Calculated properties

(101) surface of α-cristobalite SiO₂ with 4.9 Q³ silanols per nm², reaction O-H* + Mg(EtCp)2 → O-Mg(EtCp)* + EtCpH (first ligand exchange), 1.63 nm² cell
functional: HSE06-D3(BJ)//r²SCAN+rVV10 with a ωB97M-V cluster correction
remark: r2SCAN+rVV10 missed its lab check on barriers
activation barrier (from the adsorbed state): 0.37 eV
transition-state energy (relative to the separated reactants): -0.70 eV
reverse barrier (largest rise from a minimum to a saddle): 0.84 eV

H-terminated Si(110) (one H per surface Si atom), etch step I2(g) → I (on the site's neighbour I) + I (on the site's neighbour Si), with the surface's Si-Si (the named bond) parted (the first reaction of I2 near the Si-Si chain bond of (*Si)(*SiH)SiI2; once the site has reacted with 1 HI), 1.25 nm² cell
functional: RPBE//r²SCAN+rVV10
remark: r2SCAN+rVV10 missed its lab check on barriers; a barrierless path may exist; a lower path may exist; another bond may react more easily
activation barrier (from the adsorbed state): 1.43 eV
transition-state energy (relative to the separated reactants): 1.40 eV
reverse barrier: 0.58 eV

H/Ge(111), reaction SiCl2(g) + H* → SiHCl2* (insertion in a surface bond) at a surface Ge atom, 1.25 nm² cell
functional: ωB97M-V//r²SCAN+rVV10 with a CCSD(T) cluster correction
remark: not checked against measurements
activation barrier (from the adsorbed state): 0.59 eV
transition-state energy (relative to the separated reactants): 0.27 eV
reverse barrier: 2.29 eV